Computed values

Formula; Symmetry; Case; Functional; Remark; Result
COOH adsorbed on the Ru(10-15) surface at an ethylbenzene precoverage of 1.8 nm⁻²; -; 1.69 nm² cell, PhEt: ethylbenzene; rev-vdW-DF2; "this method missed its lab check on clean surfaces; the clean surface's cell may differ in width"; change in adsorption energy from the clean surface (positive if weaker) -0.03 eV
Mo3Si; Pm-3n; interstitial N, most stable site, N next to 1 Si and 2 Mo, N taken from N2 gas; r2SCAN+rVV10 on rescaled r2SCAN geometries; not checked against measurements; "solution energy (without zero-point energy) 2.27 eV; solution energy (with zero-point energy from r2SCAN) 2.30 eV"